* Co6Ag2FeNi (Amm2): PET-OMat-S (machine-learned potential) bulk modulus 96 GPa